Relaxed structures from a DFT study of interstitial O in a stack of amorphous HfO2 and amorphous SiO2 between TiN(001) electrodes with 1.7 more O per nm²

They can include metastable forms and reference structures, such as a clean host or a free molecule. Learned potentials proposed many of the starting structures, and made any amorphous part.

A periodic cell (Hf35N65O123Si24Ti65), relaxed in r2SCAN:
312
Lattice="10.79 0 0 0 10.79 0 -0.2897 2.055 31.5144" pbc="T T T"
N 10.607 1.155 0.008
N 5.581 4.432 0.029
N 0.608 7.736 0.027
N 8.9 9.42 0.046
N 2.296 10.238 0.044
N 6.429 0.304 0.053
N 3.975 1.96 0.06
N 8.096 2.749 0.114
N 9.744 5.288 0.086
Ti 1.045 5.71 0.15
N 7.232 6.892 0.084
N 4.729 8.562 0.076
Ti 4.354 10.634 0.083
Ti 6.005 2.347 0.17
Ti 3.526 4.031 0.152
Ti 5.158 6.506 0.152
Ti 2.689 8.155 0.153
N 8.516 0.702 2.109
Ti 10.587 1.117 2.076
N 1.853 1.534 2.086
Ti 3.9 1.929 2.139
N 6.019 2.356 2.132
Ti 8.153 2.767 2.132
N 10.169 3.194 2.098
Ti 1.415 3.555 2.139
N 3.518 4.02 2.132
N 7.672 4.841 2.114
Ti 9.708 5.267 2.128
N 1.018 5.681 2.122
Ti 3.095 6.093 2.139
N 5.184 6.514 2.135
Ti 7.289 6.936 2.138
N 9.326 7.347 2.108
Ti 0.555 7.779 2.149
N 2.675 8.179 2.123
N 6.85 9.001 2.101
Ti 8.914 9.427 2.122
N 0.191 9.843 2.08
Ti 2.247 10.293 2.133
N 4.356 10.662 2.119
Ti 6.459 0.279 2.155
Ti 5.636 4.443 2.168
Ti 4.791 8.601 2.161
N 6.433 0.284 4.248
N 10.577 1.126 4.238
Ti 6.016 2.357 4.232
N 1.434 3.612 4.244
Ti 3.506 4.033 4.234
N 9.739 5.271 4.245
Ti 1.03 5.699 4.216
Ti 5.166 6.519 4.239
N 0.609 7.77 4.241
Ti 2.682 8.173 4.24
Ti 6.854 9.012 4.242
N 8.917 9.421 4.236
Ti 0.193 9.841 4.235
N 2.268 10.259 4.242
Ti 4.35 10.671 4.236
Ti 8.507 0.713 4.305
Ti 1.852 1.54 4.289
N 3.924 1.953 4.254
N 8.089 2.777 4.25
Ti 10.152 3.192 4.291
N 5.596 4.441 4.252
Ti 7.676 4.845 4.283
N 3.097 6.107 4.265
N 7.258 6.928 4.257
Ti 9.329 7.341 4.292
N 4.771 8.591 4.254
N 6.004 2.363 6.347
N 3.499 4.045 6.348
Ti 5.583 4.459 6.334
Ti 9.742 5.282 6.35
Ti 0.612 7.779 6.338
Ti 4.78 8.588 6.346
Ti 8.921 9.407 6.347
Ti 2.267 10.259 6.348
Ti 6.432 11.053 6.34
N 8.501 0.702 6.377
Ti 10.583 1.107 6.383
N 1.844 1.55 6.374
Ti 3.913 1.978 6.4
Ti 8.074 2.788 6.373
N 10.144 3.197 6.404
Ti 1.41 3.634 6.354
N 7.663 4.854 6.386
N 1.021 5.706 6.377
Ti 3.107 6.112 6.404
N 5.176 6.524 6.355
Ti 7.245 6.931 6.388
N 9.332 7.344 6.4
N 2.692 8.188 6.373
N 6.849 9.004 6.41
N 0.202 9.84 6.391
N 4.348 10.671 6.372
Ti 8.48 0.658 8.433
Ti 1.796 1.57 8.423
Ti 5.998 2.366 8.43
Ti 3.466 4.118 8.414
N 5.559 4.453 8.37
N 9.745 5.267 8.433
Ti 5.163 6.54 8.443
N 4.79 8.619 8.434
N 8.946 9.407 8.424
N 2.299 10.275 8.433
Ti 4.367 10.604 8.392
N 6.405 11.063 8.45
N 3.898 1.969 8.496
Ti 10.149 3.267 8.47
N 1.399 3.665 8.453
Ti 7.645 4.797 8.479
Ti 1.001 5.744 8.501
Ti 9.379 7.339 8.489
N 0.617 7.778 8.452
Ti 2.693 8.206 8.501
Ti 0.233 9.78 8.52
N 10.577 1.107 8.566
N 8.066 2.765 8.582
N 3.105 6.14 8.613
N 7.253 6.92 8.554
Ti 6.854 9.068 8.589
O 5.907 2.473 10.388
O 8.518 11.447 10.44
O 7.605 4.779 10.473
O 5.21 6.49 10.501
O 9.256 7.122 10.548
O 2.822 8.156 10.517
O 0.511 9.913 10.49
O 1.705 1.943 10.59
Hf 3.876 2.119 10.627
O 10.119 3.079 10.638
O 3.165 4.117 10.607
O 1.087 5.871 10.63
O 7.12 8.907 10.581
Hf 7.209 6.787 10.777
Hf 10.608 1.002 11.016
Hf 7.828 2.732 11.004
Hf 3.316 6.246 11.019
O 3.889 10.889 11.118
Hf 1.069 3.957 11.443
Hf 2.229 9.747 11.691
Hf 7.819 10.204 12.032
Hf 10.479 7.051 12.076
O 6.778 1.199 12.45
O 9.317 1.317 12.582
O 4.236 2.291 12.567
O 10.508 5.052 12.649
O 9.383 8.947 12.62
O 0.967 11.152 12.582
O 1.365 8.065 12.698
O 7.902 3.592 12.829
O 2.501 5.417 12.785
O 7.117 6.732 12.853
O 6.02 9.583 12.909
O 5.03 4.649 12.957
O 4.122 7.506 13.172
O 1.537 2.945 13.302
Hf 4.817 11.275 13.258
O 3.033 10.31 13.628
Hf 3.454 3.755 13.769
Hf 6.718 4.886 13.825
Hf 8.033 1.843 14.074
Hf 5.856 7.931 14.069
O 10.01 7.023 14.156
Hf 2.437 7.118 14.151
O 8.138 10.462 14.309
Hf 1.643 1.03 14.366
Hf 10.275 4.99 14.682
Hf 9.596 9.021 14.659
O 3.52 1.815 14.768
O 5.867 11.596 14.944
O 9.532 3.119 14.99
O 6.62 3.214 15.107
O 1.4 5.656 15.131
O 5.703 6.183 15.071
O -0.068 10.732 15.133
O 8.244 5.289 15.504
O 7.818 8.313 15.541
O 1.728 8.497 15.515
O 5.137 9.107 15.619
O 4.012 4.08 15.692
O 8.18 1.449 16.126
Hf 6.958 10.34 16.181
O 1.208 1.909 16.292
Hf 4.89 2.166 16.3
O 3.343 6.929 16.271
Hf 8.055 3.531 16.744
Hf 3.412 9.139 16.675
Hf 10.136 1.113 16.76
O 10.382 5.526 16.761
Hf 4.831 5.608 16.8
O 10.129 8.136 16.767
O 3.245 11.059 16.829
Hf 1.153 6.869 16.919
Hf 8.49 6.788 17.034
O 6.458 6.732 17.381
O 6.049 3.842 17.461
O 6.072 11.759 17.468
O 9.801 2.92 17.647
O 8.779 10.371 17.569
O 6.485 9.434 17.962
Hf 2.145 1.572 18.134
O 3.963 2.535 18.163
O 1.541 8.501 18.23
O 0.436 10.943 18.21
O 8.39 4.991 18.25
O 1.788 5.525 18.31
Hf -0.058 4.458 18.643
O 4.045 8.882 18.626
Hf 10.194 9.155 18.594
O 4.401 6.225 18.669
O 8.143 7.708 18.947
Hf 5.858 7.795 18.997
O 7.608 2.061 19.098
O 1.308 3.075 19.068
O 10.29 6.597 19.146
Hf 7.2 10.881 19.183
Hf 5.882 2.968 19.286
Hf 2.491 9.031 19.937
O 2.738 11.226 19.898
Hf 2.922 5.556 19.989
Hf 8.513 5.999 20.108
O 9.027 10.239 20.125
O 5.392 11.9 20.083
O 7.031 4.219 20.549
O 4.557 4.395 20.547
O 0.435 9.166 20.509
O 6.421 9.327 20.545
O 9.956 4.414 20.602
O 6.255 6.577 20.608
O 2.992 7.367 20.747
Si 4.004 11.59 20.855
Si 5.87 5.128 21.23
O 1.578 4.982 21.336
Si 10.041 9.935 21.36
O 4.208 10.114 21.565
O 3.808 1.996 21.928
Si 0.215 4.349 21.89
O 8.435 6.292 22.049
Si 5.789 9.72 21.968
O -0.105 11.218 22.037
O 0.498 2.853 22.416
O 9.312 9.014 22.461
O 6.579 11.044 22.495
O 5.719 5.075 22.828
Si 0.537 12.222 23.114
O 10.363 5.064 23.198
O 5.715 8.662 23.182
O 2.066 11.768 23.428
Si 3.45 1.786 23.524
O 6.614 2.707 23.467
Si 8.959 5.822 23.485
O 0.722 8.417 23.678
Si 6.297 11.956 23.821
Si 9.894 8.533 23.905
Si 6.438 4.229 24.021
O 3.269 9.134 24.036
O 4.705 11.759 24.149
O 7.887 4.888 24.282
O 3.274 3.109 24.436
O 9.238 7.149 24.374
Si 4.713 8.506 24.442
O -0.222 12.072 24.53
O 4.443 6.948 24.786
Si 1.857 8.823 24.763
O 9.639 9.658 25.029
O 7.183 11.437 25.034
O 5.485 4.178 25.338
O 1.35 10.125 25.561
Si -0.127 10.803 25.555
Si 3.938 3.846 25.737
O 2.072 7.588 25.788
O 5.239 9.145 25.843
Si 3.414 6.723 26.041
O 3.074 5.173 26.052
Si 7.229 11.569 26.652
O 7.934 2.199 26.957
O 10.33 11.282 27.027
O 3.838 3.072 27.143
O 7.936 10.21 27.168
O 5.697 11.711 27.179
O 4.127 7.316 27.384
Si 5.008 8.691 27.41
O 8.279 4.808 27.596
O 8.752 7.5 27.627
O 1.758 12.43 27.65
O 10.24 2.997 27.821
Si 8.641 3.259 27.966
Si 0.184 12.359 28.05
Si 7.981 8.882 28.113
O 6.399 8.462 28.16
O 4.24 9.861 28.259
Si 2.903 2.531 28.36
Si 8.6 6.121 28.529
Si 5.059 11.251 28.592
O 3.986 12.363 29.204
O 2.173 3.513 29.398
O 8.15 2.916 29.468
O 9.86 5.645 29.453
O 8.733 9.295 29.482
O -0.021 11.837 29.539
O 7.404 6.5 29.566
O 6.281 11.046 29.591
Ti 8.189 2.785 31.283
Ti 1.671 3.592 31.25
Ti 9.944 5.283 31.272
Ti 9.001 9.369 31.283
Ti 7.337 6.861 31.366
Ti 6.553 11.074 31.439
Ti -0.086 11.863 31.37
N 1.181 5.656 31.506
N 2.813 8.152 31.503

A periodic cell (Hf35N65O123Si24Ti65), relaxed in r2SCAN:
312
Lattice="10.79 0 0 0 10.79 0 -0.2897 2.055 31.5144" pbc="T T T"
N 10.609 1.152 0.008
N 5.583 4.429 0.029
N 0.609 7.734 0.027
N 8.902 9.417 0.046
N 2.297 10.234 0.044
N 6.431 0.301 0.053
N 3.977 1.957 0.059
N 8.098 2.746 0.114
N 9.746 5.286 0.086
N 7.234 6.889 0.084
N 4.73 8.559 0.077
Ti 4.355 10.632 0.083
Ti 6.007 2.344 0.17
Ti 3.528 4.028 0.152
Ti 1.047 5.708 0.15
Ti 5.16 6.503 0.153
Ti 2.692 8.153 0.154
N 8.518 0.7 2.109
Ti 10.589 1.115 2.077
N 1.855 1.531 2.086
Ti 3.902 1.927 2.139
N 6.022 2.354 2.132
Ti 8.155 2.765 2.132
N 10.171 3.192 2.098
Ti 1.417 3.553 2.139
N 3.52 4.018 2.132
N 7.674 4.839 2.115
Ti 9.71 5.265 2.128
N 1.02 5.679 2.122
Ti 3.097 6.091 2.139
N 5.186 6.512 2.135
Ti 7.292 6.934 2.139
N 9.328 7.345 2.108
Ti 0.556 7.777 2.149
N 2.677 8.176 2.124
N 6.852 8.999 2.101
Ti 8.916 9.424 2.122
N 0.193 9.841 2.08
Ti 2.249 10.29 2.133
N 4.357 10.66 2.12
Ti 6.461 0.277 2.155
Ti 5.639 4.441 2.168
Ti 4.793 8.599 2.162
N 6.435 0.283 4.248
N 10.579 1.125 4.238
Ti 6.019 2.356 4.232
N 1.437 3.61 4.244
Ti 3.509 4.032 4.234
N 9.741 5.269 4.245
Ti 1.033 5.698 4.216
Ti 5.169 6.518 4.239
N 0.612 7.768 4.241
Ti 2.685 8.171 4.24
Ti 6.857 9.01 4.243
N 8.92 9.419 4.236
Ti 0.195 9.839 4.235
N 2.27 10.258 4.243
Ti 4.353 10.669 4.236
Ti 8.51 0.711 4.305
Ti 1.855 1.538 4.289
N 3.926 1.952 4.254
N 8.092 2.775 4.25
Ti 10.154 3.191 4.292
N 5.599 4.439 4.252
Ti 7.679 4.843 4.284
N 3.1 6.106 4.265
N 7.261 6.926 4.257
Ti 9.331 7.34 4.293
N 4.774 8.59 4.255
N 6.007 2.362 6.347
N 3.502 4.044 6.348
Ti 5.586 4.458 6.334
Ti 0.615 7.778 6.338
Ti 4.783 8.587 6.346
Ti 8.924 9.407 6.348
Ti 2.27 10.258 6.348
Ti 6.436 11.052 6.34
N 8.505 0.701 6.377
Ti 10.586 1.106 6.383
N 1.847 1.55 6.375
Ti 3.916 1.978 6.399
Ti 8.077 2.787 6.373
N 10.148 3.196 6.405
Ti 1.414 3.633 6.355
N 7.666 4.853 6.386
Ti 9.746 5.282 6.351
N 1.024 5.706 6.378
Ti 3.111 6.111 6.406
N 5.179 6.523 6.356
Ti 7.249 6.93 6.389
N 9.335 7.344 6.4
N 2.696 8.187 6.373
N 6.852 9.003 6.411
N 0.205 9.839 6.392
N 4.351 10.67 6.371
Ti 8.485 0.658 8.433
Ti 1.799 1.57 8.424
Ti 6.002 2.365 8.431
Ti 3.469 4.118 8.414
N 5.562 4.453 8.371
N 9.749 5.267 8.434
Ti 5.166 6.539 8.443
N 4.794 8.619 8.434
N 8.95 9.407 8.424
N 2.303 10.275 8.433
Ti 4.371 10.603 8.391
N 3.902 1.968 8.496
Ti 10.153 3.266 8.471
N 1.402 3.665 8.454
Ti 7.648 4.797 8.48
Ti 1.005 5.743 8.502
Ti 9.383 7.339 8.49
N 0.621 7.778 8.453
Ti 2.696 8.206 8.502
Ti 0.236 9.781 8.523
N 6.408 11.063 8.45
N 10.581 1.107 8.566
N 8.07 2.765 8.582
N 3.108 6.14 8.615
N 7.257 6.92 8.554
Ti 6.858 9.068 8.59
O 5.91 2.474 10.387
O 8.525 11.447 10.44
O 7.608 4.779 10.475
O 5.214 6.493 10.501
O 2.826 8.156 10.518
O 0.516 9.916 10.492
O 1.709 1.943 10.59
Hf 3.878 2.119 10.626
O 10.123 3.079 10.64
O 3.167 4.117 10.611
O 1.087 5.871 10.634
O 9.26 7.123 10.551
O 7.126 8.909 10.58
Hf 7.213 6.789 10.775
Hf 10.613 1.003 11.022
Hf 7.832 2.732 11.005
Hf 3.321 6.247 11.02
O 3.892 10.889 11.122
Hf 1.071 3.958 11.445
Hf 2.233 9.746 11.696
Hf 7.827 10.206 12.031
Hf 10.482 7.049 12.08
O 6.784 1.199 12.443
O 9.318 1.32 12.585
O 4.247 2.292 12.566
O 9.391 8.951 12.624
O 0.974 11.155 12.587
O 10.51 5.051 12.658
O 1.366 8.065 12.697
O 7.904 3.594 12.832
O 2.501 5.42 12.787
O 5.032 4.659 12.946
O 7.12 6.74 12.851
O 6.029 9.586 12.909
O 4.12 7.512 13.17
O 1.549 2.942 13.297
Hf 4.822 11.274 13.254
O 3.041 10.308 13.631
Hf 3.46 3.757 13.76
Hf 6.718 4.896 13.819
Hf 8.023 1.847 14.074
Hf 5.854 7.935 14.068
O 10.014 7.027 14.162
Hf 2.437 7.113 14.15
O 8.15 10.468 14.313
Hf 1.657 1.028 14.373
Hf 10.273 4.992 14.692
Hf 9.607 9.027 14.66
O 3.536 1.817 14.768
O 5.887 11.608 14.93
O 9.539 3.112 15.003
O 6.613 3.225 15.105
O 1.394 5.655 15.137
O 5.702 6.186 15.066
O -0.056 10.739 15.134
O 8.243 5.292 15.5
O 7.823 8.316 15.537
O 1.712 8.492 15.508
O 5.141 9.119 15.617
O 4.01 4.092 15.681
O 8.166 1.464 16.128
Hf 6.962 10.34 16.178
O 1.208 1.942 16.278
Hf 4.919 2.19 16.278
O 3.342 6.937 16.258
Hf 10.132 1.152 16.734
Hf 3.406 9.138 16.67
Hf 8.055 3.545 16.753
O 10.371 5.542 16.773
Hf 4.823 5.616 16.797
O 10.124 8.14 16.791
O 3.193 11.046 16.814
Hf 1.145 6.877 16.912
Hf 8.475 6.801 17.033
O 6.446 6.743 17.37
O 6.044 3.851 17.453
O 6.053 11.741 17.457
O 8.787 10.395 17.552
O 9.799 2.933 17.659
O 6.511 9.429 17.964
Hf 2.151 1.596 18.117
O 3.972 2.539 18.14
O 8.374 4.998 18.247
O 1.541 8.521 18.221
O 0.434 10.984 18.195
O 1.789 5.542 18.299
O 4.052 8.89 18.619
Hf 10.213 9.226 18.572
Hf -0.053 4.468 18.663
O 4.397 6.227 18.667
O 8.145 7.683 18.949
Hf 5.861 7.793 18.999
O 7.589 2.078 19.071
O 1.333 3.096 19.073
O 10.302 6.535 19.221
Hf 7.184 10.896 19.177
Hf 5.867 2.986 19.284
Hf 2.496 9.043 19.929
O 2.74 11.24 19.886
Hf 2.906 5.565 19.988
Hf 8.515 5.985 20.116
O 9.02 10.254 20.115
O 5.389 11.914 20.08
O 7.009 4.226 20.547
O 0.438 9.202 20.494
O 6.418 9.336 20.539
O 4.538 4.404 20.552
O 9.928 4.357 20.613
O 6.228 6.589 20.623
O 2.981 7.377 20.742
Si 3.999 11.598 20.851
Si 5.852 5.137 21.236
O 1.545 4.996 21.319
Si 10.031 9.943 21.353
O 4.203 10.118 21.555
O 3.805 1.997 21.931
Si 0.199 4.333 21.889
Si 5.785 9.723 21.963
O 8.415 6.276 22.058
O -0.141 11.227 22.052
O 0.536 2.85 22.421
O 9.313 8.997 22.441
O 6.574 11.045 22.492
O 5.705 5.07 22.834
Si 0.539 12.218 23.118
O 10.344 5.039 23.201
O 5.711 8.663 23.176
O 2.066 11.742 23.416
Si 3.443 1.773 23.524
O 6.61 2.705 23.47
Si 8.948 5.813 23.49
O 0.722 8.417 23.665
Si 6.293 11.953 23.82
Si 9.895 8.528 23.89
Si 6.428 4.226 24.025
O 3.269 9.131 24.032
O 4.702 11.75 24.148
O 7.872 4.891 24.296
O 3.259 3.09 24.443
O 9.244 7.145 24.367
Si 4.712 8.502 24.437
O -0.209 12.081 24.541
O 4.442 6.943 24.78
Si 1.856 8.818 24.755
O 9.638 9.664 25.005
O 7.179 11.432 25.031
O 5.473 4.168 25.34
O 1.347 10.116 25.558
Si -0.127 10.8 25.551
Si 3.926 3.837 25.738
O 2.069 7.58 25.777
O 5.238 9.139 25.839
O 3.065 5.168 26.044
Si 3.41 6.717 26.033
Si 7.225 11.563 26.65
O 7.93 2.192 26.957
O 10.328 11.268 27.027
O 3.83 3.069 27.147
O 7.932 10.202 27.164
O 5.694 11.705 27.177
O 4.122 7.31 27.377
Si 5.006 8.684 27.406
O 8.278 4.801 27.596
O 8.75 7.493 27.625
O 1.756 12.419 27.652
O 10.238 2.986 27.818
Si 8.639 3.251 27.965
Si 0.18 12.348 28.048
Si 7.978 8.875 28.11
O 6.396 8.454 28.157
O 4.238 9.854 28.256
Si 2.897 2.523 28.363
Si 8.599 6.115 28.528
Si 5.056 11.244 28.591
O 3.983 12.355 29.205
O 2.168 3.505 29.401
O 8.151 2.91 29.468
O 9.861 5.64 29.452
O 8.73 9.289 29.479
O -0.025 11.83 29.539
O 7.405 6.495 29.566
O 6.279 11.041 29.59
Ti 8.191 2.783 31.283
Ti 1.671 3.588 31.252
Ti 9.946 5.28 31.272
Ti 9.001 9.366 31.281
Ti 7.339 6.857 31.366
Ti 6.554 11.073 31.438
Ti -0.085 11.859 31.37
N 1.183 5.653 31.506
N 2.815 8.149 31.503

A periodic cell (Hf35N65O122Si24Ti65), relaxed in r2SCAN:
311
Lattice="10.79 0 0 0 10.79 0 -0.2897 2.055 31.5144" pbc="T T T"
N 10.63 1.149 0.014
N 5.604 4.426 0.035
N 0.629 7.729 0.032
N 8.92 9.41 0.05
N 6.452 0.297 0.054
N 3.996 1.954 0.061
N 8.121 2.741 0.118
N 9.766 5.284 0.085
N 7.257 6.886 0.088
N 4.751 8.556 0.086
N 2.316 10.23 0.055
Ti 4.375 10.628 0.087
Ti 6.028 2.34 0.174
Ti 3.549 4.024 0.156
Ti 1.069 5.709 0.154
Ti 5.181 6.5 0.158
Ti 2.715 8.15 0.161
N 8.542 0.699 2.115
Ti 10.611 1.114 2.083
N 1.878 1.531 2.094
Ti 3.925 1.927 2.143
N 6.045 2.353 2.137
Ti 8.178 2.764 2.136
N 10.194 3.192 2.104
Ti 1.44 3.553 2.144
N 3.543 4.017 2.137
N 7.698 4.838 2.119
Ti 9.733 5.266 2.131
N 1.042 5.679 2.127
Ti 3.12 6.089 2.143
N 5.21 6.511 2.14
Ti 7.316 6.933 2.142
N 9.35 7.344 2.115
N 2.7 8.175 2.13
N 6.875 8.998 2.104
Ti 8.937 9.421 2.126
N 0.215 9.839 2.087
Ti 2.272 10.29 2.141
N 4.381 10.659 2.124
Ti 6.485 0.276 2.159
Ti 5.662 4.44 2.173
Ti 0.577 7.774 2.155
Ti 4.818 8.598 2.168
N 10.605 1.127 4.244
Ti 6.046 2.358 4.237
N 1.462 3.613 4.25
Ti 3.535 4.034 4.239
Ti 1.058 5.7 4.221
Ti 5.195 6.52 4.244
N 0.637 7.771 4.248
Ti 2.711 8.173 4.247
Ti 6.883 9.013 4.25
N 8.946 9.422 4.242
Ti 0.221 9.841 4.239
N 2.296 10.26 4.249
Ti 4.378 10.672 4.241
N 6.462 0.286 4.254
Ti 8.536 0.713 4.312
Ti 1.88 1.541 4.296
N 3.952 1.954 4.26
N 8.118 2.777 4.257
Ti 10.18 3.194 4.297
N 5.624 4.441 4.258
Ti 7.705 4.846 4.29
N 9.767 5.272 4.251
N 3.125 6.108 4.273
N 7.287 6.929 4.262
Ti 9.356 7.342 4.301
N 4.799 8.592 4.26
Ti 5.614 4.463 6.341
Ti 0.643 7.785 6.347
Ti 4.811 8.592 6.35
Ti 6.468 11.061 6.346
N 8.535 0.708 6.386
Ti 10.615 1.112 6.388
N 1.876 1.556 6.383
Ti 3.946 1.985 6.407
N 6.036 2.368 6.355
Ti 8.106 2.793 6.382
N 10.176 3.201 6.413
Ti 1.441 3.638 6.361
N 3.53 4.049 6.354
N 7.695 4.858 6.393
Ti 9.775 5.287 6.358
N 1.051 5.711 6.386
Ti 3.137 6.115 6.417
N 5.207 6.528 6.359
Ti 7.276 6.936 6.396
N 9.363 7.35 6.407
N 2.723 8.193 6.38
N 6.881 9.011 6.415
Ti 8.956 9.415 6.356
N 0.234 9.846 6.403
Ti 2.296 10.265 6.352
N 4.38 10.677 6.375
Ti 8.528 0.668 8.446
Ti 1.826 1.575 8.434
Ti 6.035 2.371 8.442
Ti 3.498 4.119 8.42
N 5.592 4.462 8.377
N 9.777 5.274 8.441
Ti 5.195 6.547 8.444
N 4.824 8.629 8.435
N 8.983 9.418 8.433
N 2.334 10.285 8.439
Ti 4.401 10.613 8.387
N 3.933 1.974 8.508
Ti 10.185 3.267 8.483
N 1.432 3.67 8.46
Ti 7.681 4.804 8.487
Ti 1.027 5.747 8.513
Ti 9.416 7.354 8.493
N 0.65 7.79 8.463
Ti 2.723 8.223 8.509
Ti 0.27 9.8 8.543
N 6.442 11.073 8.459
N 10.615 1.117 8.566
N 8.103 2.773 8.597
N 3.135 6.149 8.63
N 7.286 6.931 8.554
Ti 6.886 9.084 8.587
O 5.946 2.488 10.395
O 7.638 4.795 10.489
O 5.238 6.511 10.505
O 2.863 8.179 10.522
O 0.571 9.95 10.525
O 8.593 11.462 10.461
O 1.745 1.946 10.613
Hf 3.912 2.135 10.637
O 3.199 4.12 10.614
O 1.101 5.876 10.634
O 9.285 7.146 10.551
O 7.159 8.935 10.582
O 10.157 3.08 10.659
Hf 7.238 6.814 10.755
Hf 7.876 2.746 11.014
Hf 3.335 6.254 10.978
Hf 10.674 1.016 11.105
O 3.933 10.909 11.176
Hf 1.1 3.965 11.473
Hf 2.275 9.75 11.742
Hf 7.876 10.229 12.026
Hf 10.502 7.063 12.081
O 6.837 1.226 12.43
O 9.359 1.356 12.632
O 4.306 2.325 12.577
O 9.439 8.996 12.621
O 10.523 5.065 12.676
O 1.396 8.059 12.682
O 1.049 11.153 12.676
O 7.935 3.62 12.849
O 2.502 5.426 12.764
O 7.136 6.788 12.836
O 6.082 9.622 12.909
O 5.03 4.73 12.968
O 4.135 7.534 13.207
Hf 4.861 11.294 13.241
O 1.592 2.964 13.294
O 3.134 10.277 13.687
Hf 3.469 3.765 13.758
Hf 6.744 4.951 13.784
Hf 8.015 1.883 14.096
Hf 2.441 7.052 14.119
Hf 5.883 7.977 14.051
O 10.039 7.054 14.152
O 8.208 10.522 14.357
Hf 1.736 0.972 14.525
Hf 10.284 5.016 14.706
Hf 9.669 9.081 14.663
O 3.616 1.86 14.804
O 5.983 11.681 14.885
O 9.551 3.136 15.1
O 6.629 3.315 15.097
O 5.809 6.257 15.119
O 1.398 5.601 15.167
O -0.03 10.787 15.188
O 8.247 5.338 15.449
O 1.639 8.444 15.433
O 7.795 8.35 15.474
O 5.17 9.195 15.594
O 4.032 4.168 15.665
O 8.101 1.57 16.178
O 1.155 2.114 16.25
Hf 5.061 2.294 16.201
O 3.358 6.973 16.167
Hf 6.976 10.361 16.183
Hf 3.362 9.138 16.474
O 2.749 10.953 16.494
Hf 10.096 1.282 16.71
O 10.102 8.237 16.695
Hf 8.096 3.664 16.784
Hf 4.855 5.662 16.778
O 10.268 5.703 16.78
Hf 1.088 6.875 16.873
Hf 8.438 6.905 16.911
O 6.043 3.899 17.444
O 5.96 11.658 17.431
O 8.732 10.48 17.497
O 6.441 6.821 17.558
O 9.757 2.978 17.798
Hf 2.15 1.604 18.013
O 4.001 2.467 18.003
O 6.548 9.363 18.003
O 8.307 5.127 18.218
O 1.331 8.482 18.244
O 0.385 11.124 18.176
O 1.571 5.634 18.419
O 3.869 9.02 18.462
Hf 10.112 9.347 18.505
O 4.222 6.281 18.571
O 8.663 7.787 18.84
Hf -0.033 4.289 19.015
Hf 5.524 7.896 19.001
O 7.479 2.104 19.075
O 1.524 3.086 19.084
Hf 7.076 10.924 19.193
Hf 5.773 3.021 19.269
O 2.701 11.24 19.832
Hf 2.32 9.104 19.869
Hf 2.799 5.602 20.017
O 10.175 5.922 20.022
Hf 8.298 6.139 20.033
O 8.912 10.357 20.117
O 5.306 11.946 20.087
O 6.938 4.34 20.457
O 4.478 4.424 20.471
O 0.324 9.282 20.46
O 6.296 9.326 20.509
O 5.981 6.684 20.585
O 2.94 7.473 20.668
Si 3.917 11.601 20.855
Si 5.76 5.193 21.199
O 1.548 4.883 21.314
Si 9.936 10.032 21.345
O 4.135 10.129 21.561
Si 0.163 4.052 21.741
O 3.692 1.976 21.95
O 8.113 6.256 22.001
Si 5.705 9.708 21.962
O 10.584 11.314 22.035
O 9.271 9.043 22.43
O 6.553 11.004 22.463
O 0.735 2.847 22.723
O 5.591 5.025 22.786
O 10.149 4.905 22.915
O 5.666 8.635 23.16
Si 0.549 12.147 23.201
Si 8.843 5.735 23.327
O 6.548 2.67 23.39
Si 3.38 1.681 23.546
O 2.053 11.561 23.466
O 0.705 8.405 23.612
Si 9.873 8.466 23.839
Si 6.265 11.923 23.786
Si 6.356 4.186 23.961
O 3.246 9.066 24.042
O 4.683 11.684 24.116
O 7.793 4.855 24.227
O 9.252 7.043 24.208
Si 4.694 8.454 24.44
O 3.196 2.969 24.501
O 10.554 11.928 24.592
Si 1.826 8.736 24.738
O 4.447 6.891 24.784
O 9.614 9.514 25.045
O 7.158 11.435 25.009
O 5.43 4.091 25.294
O 1.319 9.982 25.62
Si -0.157 10.656 25.602
Si 3.899 3.76 25.741
O 2.03 7.462 25.715
O 5.228 9.1 25.834
O 3.061 5.102 26.047
Si 3.393 6.652 26.016
Si 7.199 11.537 26.632
O 7.909 2.156 26.966
O 7.898 10.168 27.141
O 10.321 11.158 27.078
O 3.837 3.025 27.171
O 5.671 11.67 27.17
O 4.08 7.285 27.361
Si 4.988 8.643 27.399
O 8.294 4.769 27.599
O 8.748 7.467 27.619
O 1.752 12.372 27.654
O 10.234 2.921 27.786
Si 8.643 3.214 27.955
Si 0.176 12.287 28.044
O 6.383 8.406 28.147
Si 7.962 8.845 28.095
O 4.237 9.815 28.265
Si 2.891 2.477 28.369
Si 8.611 6.089 28.523
Si 5.051 11.209 28.592
O 3.976 12.311 29.218
O 2.168 3.469 29.405
O 8.175 2.892 29.471
O 9.877 5.626 29.45
O 8.717 9.274 29.463
O 7.422 6.473 29.569
O 6.281 11.021 29.587
O -0.013 11.817 29.555
Ti 8.214 2.779 31.283
Ti 1.688 3.58 31.25
Ti 9.968 5.277 31.27
Ti 9.012 9.36 31.261
Ti 7.361 6.849 31.365
Ti 6.571 11.07 31.434
Ti -0.064 11.852 31.38
N 1.204 5.65 31.51
N 2.837 8.147 31.51
